{"compound": "Co4InS8", "space_group": "F-43m, No. 216", "system": "(001)-oriented surface, 14.4 Å thin film", "method": "DFT (LDA)", "remark": "doubtful: it includes the strain energy of another functional's geometry", "surface energy [J/m²]": 0.46}
{"compound": "TiPdNiAu", "space_group": "I-4m2, No. 119", "system": "(100)-oriented surface, 11.5 Å thin film", "method": "DFT (PBEsol)", "surface energy [J/m²]": 2.22}
{"compound": "Hf4NO", "space_group": "P21/c, No. 14", "system": "(001)-oriented surface, 14.0 Å thin film", "method": "DFT (PBEsol)", "surface energy [J/m²]": 2.73}
{"compound": "Nb5GaSn2", "space_group": "C2/c, No. 15", "system": "(001)-oriented surface, 11.5 Å thin film", "method": "DFT (r2SCAN)", "surface energy [J/m²]": 1.90}
{"compound": "Sc4SiPS2", "space_group": "I-4m2", "system": "(100) surface, 5.2 Å film", "method": "r²SCAN+rVV10", "remark": "doubtful: it includes the strain energy of another functional's geometry", "surface energy [J/m²]": 0.96}
{"compound": "CuIn2AsTe2", "space_group": "I-4m2, No. 119", "system": "(100)-oriented surface, 8.7 Å thin film", "method": "PET-OMat-S (machine-learned potential)", "surface energy [J/m²]": 0.36}
{"compound": "ZrIrPdAl", "space_group": "F-43m", "system": "(110) surface, 9.0 Å film", "method": "DFT (LDA)", "remark": "doubtful: it includes the strain energy of another functional's geometry", "surface energy [J/m²]": 1.78}
{"compound": "Pd2Te3", "space_group": "P-3m1", "system": "(10-10) surface, 3.5 Å film", "method": "hybrid DFT (HSE06)", "remark": "doubtful: it includes the strain energy of another functional's geometry", "surface energy [J/m²]": 0.14}
{"compound": "Y3Sb2S", "space_group": "P-3m1, No. 164", "system": "(10-10)-oriented surface, 10.8 Å thin film", "method": "DFT (PBEsol)", "surface energy [J/m²]": 1.44}
{"compound": "BaCa2Au2", "space_group": "Cmc21, No. 36", "system": "(010)-oriented surface, 14.6 Å thin film", "method": "hybrid DFT (HSE06)", "remark": "doubtful: it includes the strain energy of another functional's geometry", "surface energy [J/m²]": 0.47}
{"compound": "Al2SiTe", "space_group": "I-42d, No. 122", "system": "(110)-oriented surface, 18.9 Å thin film", "method": "hybrid DFT (HSE06)", "surface energy [J/m²]": 0.71}
{"compound": "Fe7GaAl4", "space_group": "P-3m1, No. 164", "system": "(10-10)-oriented surface, 7.0 Å thin film", "method": "HISS", "remark": "doubtful: it includes the strain energy of another functional's geometry", "surface energy [J/m²]": 1.84}
{"compound": "Fe3PtNi3", "space_group": "I4mm", "system": "(100) surface, 3.8 Å film", "method": "hybrid DFT (HSE06)", "remark": "doubtful: it includes the strain energy of another functional's geometry", "surface energy [J/m²]": 1.90}
{"compound": "Sr5Zn2", "space_group": "C2/c, No. 15", "system": "(001)-oriented surface, 8.1 Å thin film", "method": "SG4", "remark": "doubtful: it includes the strain energy of another functional's geometry", "surface energy [J/m²]": 0.49}
{"compound": "MgAu2Sn", "space_group": "Fm-3m, No. 225", "system": "(110)-oriented surface, 4.8 Å thin film", "method": "MACE-MPA-0 (machine-learned potential)", "surface energy [J/m²]": 0.42}
{"compound": "V8Mo3", "space_group": "C2/m", "system": "(110) surface, 7.9 Å film", "method": "PET-MAD-S 1.6 (machine-learned potential)", "surface energy [J/m²]": 3.17}